Computed values

PBEsol ΔSCF on r2SCAN+rVV10 geometries run on clean amorphous HfO2, surface Hf atom (bonded to 5 O, and to S of the adsorbate; 1.7 Å below the adsorbate-free surface's top heavy atom) beside reacted EtSH (split into C2H5S (on Hf) and H (on O)), θ = 0.84 nm⁻² (remark: its lab check passed, but had no case like this; one small patch, and a learned potential made the glass; other products may be lower; less sure for a transition metal in a compound) finished: XPS chemical shift of Hf 4f7/2 from the substrate component = -0.19 eV